formula	symmetry	case	theory	remark	result	expt.
(11$\bar{2}$0)-oriented YScCSe surface	R3m	thickness t = 8.9 Å	DFT-r2SCAN	-	computed E$_g$^dir 0.888 eV	-
Rb$_2$CdSnCl$_6$	R$\bar{3}$	-	DFT (LDA)	-	computed electronic band gap 1.89 eV	-
CaSnGeP$_2$	R3m	-	HSE03	doubtful	refractive index at a wavelength of 589 nm 4.294	-
Li$_2$YBiTe$_4$	P2/m	neutral missing yttrium atom, 32 atoms per supercell	DFT-r2SCAN	-	average outward relaxation of the first-neighbor shell around the defect 0.062 Å; largest displacement of a host atom 0.151 Å	-
(100)-oriented SrB$_2$C$_2$ surface	P4/mbm	thickness t = 13.5 Å	DFT-HSE06	-	computed E$_g$^dir 1.343 eV	-
AuCuSn$_2$	P3m1	antimony at the tin position (site 1 of 8), substitution level 1/24	MACE-MPA-0 (machine-learned potential)	-	substitutional energy 0.12 eV	-
(11$\bar{2}$0)-oriented ZnSe surface	R3m	thickness t = 6.0 Å	DFT (LDA)	-	E$_{vac}$ − E$_{CBM}$ 3.77 eV	ZnSe (F-43m): electron affinity 4.09 eV (300 K)
Ti2GaC	R3m	(11-20) surface, 6.1 Å film	r2SCAN+SOC	-	density of states within about 0.2 eV of the Fermi energy 0.821 states/eV per atom	-
TaIrZn$_2$	F$\bar{4}$3m	aluminum at the zinc position (next to 4 Ir and 4 Zn), substitution level 1/16	DFT-r2SCAN	doubtful: the moment doesn't fit the electron count, so bands are partly filled on this k-mesh	net μ$_{spin}$ per cell 0.778 μ_B; largest local spin magnetic moment μ$_{spin}$ 0.074 μ_B	-
TiCoNi2Si2	P21/m	-	DFT-PBEsol	without LO-TO splitting	highest Γ-point phonon frequency 461 1/cm	-
HfPd2Ag	P4/mmm	(110) surface, 7.2 Å film	DFT (LDA)	-	workfunction 4.55 eV	-
Y$_4$AsSe$_3$	Cmmm	tellurium at the selenium position (site 1 of 2), substitution level 1/12	DFT-HSE06	-	density of states within about 0.4 eV of the Fermi energy 0.352 states/eV per atom	-
Ba$_2$SrFeO$_6$	I4/m	nitrogen at the oxygen position (site 1 of 2), substitution level 1/24	DFT-HSE06	-	net μ$_{spin}$ per cell 17 μ_B; largest local spin magnetic moment μ$_{spin}$ 2.703 μ_B	-
(010)-oriented SrTaF$_7$ surface	P2$_1$/m	thickness t = 10.8 Å	DFT-HSE06	-	E$_{vac}$ − E$_{VBM}$ 10.77 eV	-
CaPt$_3$P	Pm	-	vdW-DF3-opt1	-	density of states within about 0.4 eV of the Fermi energy 0.453 states/eV per atom	-
(10$\bar{1}$1)-oriented Y$_3$Pd$_3$Ag$_2$ surface	P6$_3$/mcm	thickness t = 11.0 Å	DFT-PBEsol	-	surface energy 1.35 J m-2	-